Computed values

Task: estimate the DD-r²SCAN result for Li_{Al}-Li_{Al} in 2H-aluminum nitride (charge-state-specific ground-state geometry) (remark: the pair may not be bound; not checked against measurements).
Answer: lowest principal value of the defect elastic dipole, q = -2, Fermi energy at the valence-band maximum (expansion positive) -4.3 eV, elastic dipole P_mid (intermediate eigenvalue, positive for outward expansion of the crystal), charge -2, EF = VBM 18.1 eV and largest principal value of the elastic dipole tensor in charge state -2 with the Fermi level at the VBM (positive for lattice expansion) 21.3 eV

Task: estimate the r²SCAN on HSE06 geometries result for Ba_{Hf}-Ti_{Hf} in monoclinic hafnium oxide (space group P21/c, No. 14) (charge -3, spin 1/2, about C1 symmetry, nucleus: Ti with 6 O at 1.83 to 2.24 Å, part of the defect and with the most spin) (remark: not checked against measurements; the sign means little, as η is near 1).
Answer: ⁴⁷Ti QCC 16.8 MHz

Q: What does RPBE on rescaled r²SCAN geometries give for one Cl atom captured by the W monovacancy in WSi2 (tungsten disilicide) (space group I4/mmm, No. 139) (vacancy creation plus Cl insertion beside 5 Si, HCl dissociating to supply Cl and give off H2, removed W at the pure element's chemical potential) (remark: not checked against measurements; vacancy energies converge slowly with the cell's size in this crystal)?
A: The solution energy without ZPE correction is 6.81 eV and the solution energy including r2SCAN zero-point energy is 6.82 eV.

Q: What does binary-encounter-Bethe (BEB) theory on G0W0 levels//ωB97X-D3(BJ) give for gaseous SnMeF2 (name: difluoro(methyl)tin) (remark: not checked against measurements)?
A: The peak position of the electron-impact ionization cross section is 86 eV.

Q: What does r²SCAN-D4//ωB97X-D3(BJ) give for the homogeneous gas reaction in which RuH2(PF3)3 oxidatively adds CH3CH2I to afford RuH2(C2H5)I(PF3)3 (remark: the same calculation in ωB97M-V missed its lab check on activation energies; backside and radical paths weren't searched)?
A: The activation enthalpy ΔH‡ at 298 K for the singlet pathway from isolated reactants is 52.7 kJ/mol.

Q: What does BEEF-vdW on rev-vdW-DF2 geometries give for an ordered monolayer of the thiol C12H26S (R-SH → RS* + ½ H2, R = dodecyl) on pristine (001) surface of β-Mo2N (grafting density 3.69 molecules/nm², 2 per simulation cell) (remark: not checked against measurements; r2SCAN+rVV10's magnetism here may be an artefact)?
A: The work function of the surface without the monolayer is 4.06 eV.

Q: What does HSE06 on r²SCAN+rVV10 geometries give for B+Lu co-substituted AlN in the zinc blende structure (cation site fractions: B 16.7%, Lu 16.7%) (relaxed lattice parameters and positions (zero stress), one Al32B8Lu8N48 SQS, no configurational averaging) (remark: this method missed its lab check)?
A: The calculated E_gap (counting any defect levels) is 3.02 eV.

Q: What does r²SCAN give for ZnO (zinc oxide) (space group P63mc, No. 186) (wurtzite, uniaxial compression along [2-1-10], all other stress components relaxed) (remark: on a k-mesh that may miss the band edges; past the first instability in r2SCAN)?
A: The calculated energy gap Eg when compressively strained by 14% is 0.84 eV, the calculated energy gap Eg when compressively strained by 16% is 0.73 eV, the calculated energy gap Eg when compressively strained by 18% is 0.60 eV, the calculated energy gap Eg when compressively strained by 20% is 0.42 eV, the calculated energy gap Eg when compressively strained by 22% is 0.22 eV and the calculated energy gap Eg when compressively strained by 24% is 0.00 eV.

Q: What does r²SCAN with half a core hole give for the O atom (of those within 4 Å) whose 1s level changes most at an O vacancy (charge +2) in amorphous phase of InGaZnO4 (270 K/ps quench) (remark: such values missed their lab check; a learned potential made the glass; some sites aren't minima in HSE06; some sites include a lasting rearrangement of the glass)?
A: The O K-edge absorption centroid shift relative to the same atom without the defect, averaged over the 6 sites coordinated by 1 In and 2 Ga is -0.17 eV and the shift of the O K-edge absorption centroid relative to the same atom without the defect, mean over the 5 sites bonded to 1 In, 1 Ga and 2 Zn is -0.11 eV.

Q: What does PBEsol on rescaled r²SCAN geometries give for an added oxygen atom in amorphous W2C (in one cell, at the highest saddle of the easiest endless path, with nearby atoms W 1.95, W 1.99, W 2.07, W 2.38, W 2.47 Å away, without zero-point energy) (remark: not checked against measurements; for H in metallic glasses such barriers are mostly above the measured ones; a learned potential made the glass)?
A: The Ea for diffusion is 2.76 eV.

Q: What does rev-vdW-DF2 give for ScCp3 adsorbed on Al/Sc-terminated Al3Sc(111) precovered with 3.4 C2H5 per nm² (surface cell area 2.03 nm²) (remark: the layer rearranges into a higher form than its reference, and a lower one may exist)?
A: The nearest surface Sc distance from adsorbate C is 2.53 angstrom, the maximum Sc-C bond length within the adsorbate is 2.52 angstrom and the longest C-C bond length in the adsorbate is 1.45 angstrom.

Q: What does LAK on r²SCAN geometries give for an O atom (bonded to 4 Zn; 3.81 Å from the defect) at two interstitial H from a split H2 (charge 0; as one H on metal and a hydroxyl; the metals nearest to either H are Zn at 1.6 Å, Zn at 2.3 Å, Zn at 2.4 Å, Zn at 2.4 Å and Zn at 2.6 Å) in amorphous In-Zn mixed oxide with a molar In-to-Zn ratio of 1:3 (remark: such values missed their lab check; a learned potential made the glass)?
A: The ¹⁷O quadrupolar coupling constant C_Q is -0.69 MHz.